First-principles data

r2SCAN meta-GGA gives Cr substituting for Ta in C15 TaCo2 [Fd-3m] (1 in 8) a substitution energy of 0.4 eV. r2SCAN meta-GGA gives In<sub>3</sub>Ir<sub>2</sub>Ti<sub>3</sub> [P-62m, no. 189] a lattice constant a of 7.339 Å, a lattice constant c of 3.029 Å, a density of 10.26 g/cm³, a mean distance to the nearest neighbour of 2.748 Å and a shortest distance between two atoms of 2.671 Å. DFT (PBEsol) gives Si substituting for As in AlB<sub>3</sub>P<sub>3</sub>As [Pm, no. 6] (1/8 substitution) a substitution energy of 0.5 eV. MS0 predicts that Cl substituting for S (site 4 of 4) in ZnCd<sub>5</sub>S<sub>6</sub> [R3, no. 146] (1/12 substitution) (remark: doubtful: it includes the strain energy of another functional's geometry) has a substitution energy of 1.0 eV. DFT (PBEsol) gives the (100) surface of MgK<sub>2</sub>GeSe<sub>4</sub> [I-42m, no. 121] (11.9 Å thick) an electron affinity of 3.7 eV. r2SCAN meta-GGA predicts that a neutral Te-on-Zn antisite in ZnCdBeTe<sub>3</sub> [P3m1, no. 156] (pure-element reservoirs, 24-atom supercell) has a formation energy of 3.1 eV. r2SCAN+rVV10+SOC gives the (11-20) surface of Al<sub>3</sub>Pt<sub>4</sub>Sc [R-3m, no. 166] (10.7 Å thick) a density of states within about 0.2 eV of the Fermi level of 0.360 states/eV per atom. rev-vdW-DF2 gives HfNb2CN2 [I4mm] (remark: doubtful: it includes the strain energy of another functional's geometry) a formation energy of -1.4 eV per atom.